| Formula | Symmetry | Case | Functional | Remark | Result |
|---|---|---|---|---|---|
| As1 Au1 La1 | P3m1 | neutral As_Au defect, 27-atom supercell | r2SCAN+SOC | doubtful: a reported test of magnetic order or of stability may not show what is said of it | DOS near EF (about ±0.4 eV) 0.369 states/eV per atom |
| (010)-oriented Cu2 Hf1 S4 Tl2 surface | C2/m | 3.7 Å thick layer | r²SCAN | - | surface energy γ 0.36 J/m² |
| (11-20)-oriented Se2 Sn1 Ta1 surface | P63/mmc | 8.5 Å thick layer | HSE06 | doubtful: it includes the strain energy of another functional's geometry | surface energy γ 0.86 J/m² |
| LiBaSr3B3N6 | R-3m | - | PBEsol | - | E_form -1.15 eV atom⁻¹ |
| TiFe2Rh | - | (110) film, about 8 Å thick, with Os for the outermost Fe | PBEsol+SOC | - | net magnetization 0.67 Bohr magnetons per atom |
| (10-11)-oriented Cd2 Ra1 Sb2 surface | P-3m1 | 11.1 Å thick layer | PBEsol | - | ionization potential 3.73 eV |
| Ag2 Ir1 Zn5 | C2/m | neutral N_i defect, 32-atom simulation cell, with respect to the elemental phases | HSE06 | doubtful: it includes the strain energy of another functional's geometry | energy of formation 2.37 eV |
| HfPt3S8 | C2/m | sheet, 2 layers | HISS | - | ionization potential 7.16 eV |
| Ba3Al2Sn2 | Immm | - | OFR2 | doubtful: it includes the strain energy of another functional's geometry | E_form -0.62 eV atom⁻¹ |
| Se4 Ti5 | I4/m | Sc_Ti defect (7-fold site), on 1 of 15 sublattice sites | r²SCAN | - | substitution energy E_sub -0.42 eV |
| NbVO5 | Pmn21 | - | r2SCAN+rVV10 | - | electron effective mass 1.53 m_0 |
| In2GaP2As | Cm | (010) surface, 8.2 Å film | LDA | - | ionization potential 5.17 eV |
| Ca1 In4 Mn1 Se8 | R3m | Si_In defect (6-fold site), on 1 of 8 sublattice sites | HSE06 | - | DOS near EF (about ±0.4 eV) 0.084 states/eV per atom; electron spin polarization in an energy window around EF -11.13 %; total spin magnetic moment of the cell 9.922 Bohr magnetons; largest atomic spin magnetic moment 4.507 Bohr magnetons |
| Br1 C1 Cl1 N2 Sr2 | Cm | S_Cl defect, on 1 of 6 sublattice sites | WC | - | total spin magnetic moment of the cell 1 Bohr magnetons; largest atomic spin magnetic moment 0.795 Bohr magnetons |
| Al4 Cu2 Ni1 Rh1 | Amm2 | neutral V_Al defect (site 2 of 2), 32-atom supercell | PBEsol | - | DOS near EF (about ±0.4 eV) 0.336 states/eV per atom |
| Rb2PdO2 | Cmc21 | (010) surface, 16.8 Å film | HSE06 | - | ionization potential 2.44 eV |